Simulation summary

| Compound | Symmetry | Theory | Remark | Polycrystalline longitudinal sound velocity [km/s] | Shear sound speed (polycrystalline) [km/s] | Debye temperature from elastic constants [K] |
|---|---|---|---|---|---|---|
| cubic Rh7Zn | Fm-3m, No. 225 | GFN1-xTB (tight binding) | - | 4.884 | 2.637 | 362.9 |
| cubic NiMo | Pm-3m, No. 221 | EAM (force field) | doubtful: the cell is unstable against strain in DFT | 5.645 | 2.999 | 416.4 |
| L12 ErPt3 | - | PET-OMat-S (machine-learned potential) | - | 3.840 | 1.982 | 256.0 |
| orthorhombic Co5Ni6Al | Immm, No. 71 | r2SCAN meta-GGA | - | 6.165 | 3.234 | 486.9 |
| Fe2Ga3 | P-3m1 | r2SCAN meta-GGA | - | 5.182 | 2.977 | 401.3 |
| cubic Ir7In | Fm-3m, No. 225 | MACE-MPA-0 (machine-learned potential) | - | 5.213 | 2.831 | 381.8 |
| cubic RhCo7 | Fm-3m, No. 225 | DFT (PBEsol) | - | 6.326 | 3.443 | 515.5 |
| hexagonal ZrPdGe | P-6m2, No. 187 | HSE06 hybrid DFT | - | 5.346 | 2.839 | 367.0 |